formula	system	functional	remark	ground-state partial charge on Hf from Bader analysis [e]	net Bader charge of the core-ionized hafnium atom, core-hole charge included [e]
fluorinated monoclinic HfO₂(-111) surface (18.3 F/nm²)	surface Hf atom (bonded to 4 F and 4 O; 2.2 Å below the adsorbate-free surface's top heavy atom) beside intact adsorbed HCOOH, coverage 0.76 per nm²	r2SCAN on r2SCAN+rVV10 geometries	the surface is metastable, as it has a lower form; a bond of the surface opens	2.73	2.92